Calculations on the (010) surface of HfZrTiN3 [Imm2] (4.5 Å film) with SevenNet-0 (machine-learned potential) yield a surface energy of 1.29 J/m2.
Calculations on the (11-20) surface of Ni2Al5 [R-3m] (5.7 Å film) with DFT-PBE yield a surface energy of 1.30 J/m2.
Calculations on the (100) surface of InAl2AsSb2 [I-4m2] (6.4 Å film) with MACE-MPA-0 (machine-learned potential) yield a surface energy of 0.45 J/m2.
Calculations on a (100)-oriented surface of D022 VAl3 [I4/mmm] (7.5 Å thick film) with DFT-PBEsol (remark: doubtful: it includes the strain energy of another functional's geometry) yield a surface energy of 2.09 J/m2.
Calculations on the (001) surface of C54 TiSi2 [Fddd] (12.8 Å film) with DFT-PBEsol yield a surface energy of 2.15 J/m2.
Calculations on a (001)-oriented surface of tetragonal LaC2 (6.6 Å thick film) with PBE+D3 (remark: doubtful: it includes the strain energy of another functional's geometry) yield a surface energy of 0.98 J/m2.
With SevenNet-l3i5 (machine-learned potential), we obtain for the (010) surface of Ta2O5 [Cmmm] (19.5 Å film) a surface energy of 0.66 J/m2.
Calculations on a (001)-oriented surface of Cu2S [P4_32_12] (7.8 Å thick film) with DFT-PBEsol yield a surface energy of 0.63 J/m2.
Calculations on a (001)-oriented surface of orthorhombic perovskite NaMgF3 (5.4 Å thick film) with r2SCAN+rVV10 yield a surface energy of 0.85 J/m2.
With DFT-PBEsol, we obtain for a (11-20)-oriented surface of breithauptite (NiSb) (7.8 Å thick film) a surface energy of 1.14 J/m2.
Calculations on a (010)-oriented surface of TiSi [Cmmm] (10.3 Å thick film) with MACE-MPA-0 (machine-learned potential) yield a surface energy of 1.23 J/m2.
Calculations on a (11-20)-oriented surface of 9R-ZnS (5.8 Å thick film) with RPBE+U (remark: doubtful: it includes the strain energy of another functional's geometry) yield a surface energy of 0.34 J/m2.
With DFT (r2SCAN), we obtain for a (11-20)-oriented surface of WAlN2 [P3m1] (7.4 Å thick film) (remark: doubtful: it includes the strain energy of another functional's geometry) a surface energy of 1.38 J/m2.
Calculations on a (010)-oriented surface of CaMgSi [Pnma] (11.0 Å thick film) with DFT-PBE (remark: doubtful: it includes the strain energy of another functional's geometry) yield a surface energy of 1.08 J/m2.
With MACE-MPA-0 (machine-learned potential), we obtain for a (11-20)-oriented surface of GaAlPSb [R3m] (6.2 Å thick film) a surface energy of 0.49 J/m2.
With DFT-PBE, we obtain for a (010)-oriented surface of ordered WGe0.5Si1.5 [Cmmm] (4.0 Å thick film) (remark: doubtful: it includes the strain energy of another functional's geometry) a surface energy of 2.06 J/m2.
Calculations on the (010) surface of Y2Sc3N5 [Immm] (7.0 Å film) with DFT (r2SCAN) (remark: doubtful: it includes the strain energy of another functional's geometry) yield a surface energy of 1.19 J/m2.
With DFT-PBE, we obtain for a (110)-oriented surface of GdLi [Pm-3m] (5.2 Å thick film) (remark: doubtful: it includes the strain energy of another functional's geometry) a surface energy of 0.68 J/m2.
With DFT-PBE, we obtain for the (010) surface of W6C5 [C2/m] (9.1 Å film) (remark: doubtful: it includes the strain energy of another functional's geometry) a surface energy of 2.77 J/m2.
Calculations on a (11-20)-oriented surface of CuPt-ordered Al0.5Ga0.5As (10.0 Å thick film) with PET-OMAD-S (machine-learned potential) yield a surface energy of 0.71 J/m2.
Calculations on a (110)-oriented surface of bcc In (13.5 Å thick film) with PET-OMat-S (machine-learned potential) yield a surface energy of 0.27 J/m2. In experiments on In (I4/mmm), the mean surface energy is 0.6 J/m².
With PET-OMAD-S (machine-learned potential), we obtain for the (001) surface of Mo [Im-3m] (4.7 Å film) a surface energy of 3.61 J/m2. When Mo (Im-3m) is measured, the mean surface energy is 2.6 J/m².
With PBE+U, we obtain for a (100)-oriented surface of TiNbO4 [I-4m2] (7.8 Å thick film) (remark: doubtful: it includes the strain energy of another functional's geometry) a surface energy of 0.64 J/m2.
With DFT (LDA), we obtain for a (110)-oriented surface of BaFe2S3 [Cmcm] (13.2 Å thick film) (remark: doubtful: it includes the strain energy of another functional's geometry) a surface energy of 0.56 J/m2.
With DFT-PBE, we obtain for a (001)-oriented surface of BaPtGe [P2_13] (6.8 Å thick film) a surface energy of 0.81 J/m2.
With SevenNet-l3i5 (machine-learned potential), we obtain for a (001)-oriented surface of Na3HF2 [C2/m] (12.7 Å thick film) a surface energy of 0.40 J/m2.
With r2SCAN+D3(BJ), we obtain for a (010)-oriented surface of ordered Mg0.5Zn0.5O [C2/m] (4.5 Å thick film) a surface energy of 2.47 J/m2.
Calculations on a (010)-oriented surface of Zn2CdHg3Te6 [Cm] (6.7 Å thick film) with SevenNet-l3i5 (machine-learned potential) yield a surface energy of 0.11 J/m2.
Calculations on a (010)-oriented surface of Fe3Co [Cmmm] (8.1 Å thick film) with DFT (LDA) (remark: doubtful: it includes the strain energy of another functional's geometry) yield a surface energy of 2.91 J/m2.
Calculations on the (101) surface of CoNiSi4 [P4/mmm] (9.2 Å film) with revPBE (remark: doubtful: it includes the strain energy of another functional's geometry) yield a surface energy of 1.20 J/m2.
With DFT-PBEsol, we obtain for a (100)-oriented surface of ordered TiSi0.5Ge0.5 [C2/m] (6.5 Å thick film) a surface energy of 1.21 J/m2.
Calculations on a (111)-oriented surface of Ag (11.7 Å thick film) with CHGNet 0.3.0 (machine-learned potential) yield a surface energy of 0.48 J/m2. In experiments on Ag (Fm-3m), the mean surface energy is 1.1 J/m² (solid-vapour, at the melting point).